Th3CsTe6 (space group P-31m); r2SCAN+rVV10; formation enthalpy: -1.36 eV per atom